Calculated properties

[vdW-DF2] S3Se2Sn4Sr (Immm): hole effective mass (harmonic mean over directions) = 0.162 m₀
[optB86b-vdW] B2Cl3I3 (Pm) (remark: doubtful): hole effective mass (harmonic mean over directions) = 2.371 m₀
[DFT (LDA)] Br2CdGe2O2 (C2/m): hole effective mass (harmonic mean over directions) = 1.055 m₀, highest Γ-point phonon frequency of the simulation cell = 497.4 cm-1
[HLE17] BeCu2SnTe4 (I-4): hole effective mass (harmonic mean over directions) = 0.208 m₀
[DFT-PBEsol] AuBaO4 (P-1) (remark: doubtful: it relaxed to a cell whose proportions differ from the given one's by over 8%): hole effective mass (harmonic mean over directions) = 2.101 m₀, G_VRH = 17.27 GPa, VRH-averaged elastic modulus E = 46.53 GPa, Poisson's ratio (Voigt–Reuss–Hill average) = 0.347, longitudinal wave speed c_L in a polycrystal = 3.257 km/s
[AM05] B2BaO7Sb2 (R32): hole effective mass (harmonic mean over directions) = 1.072 m₀
[DFT-HSE06] PbSeSn2Te3Zn (Amm2) (remark: doubtful: the gap is so narrow that the bands may be inverted): hole effective mass (harmonic mean over directions) = 0.089 m₀
[DFT-PBEsol] MgSbTl (P4/nmm) (remark: doubtful: the gap is so narrow that the bands may be inverted): hole effective mass (harmonic mean over directions) = 0.182 m₀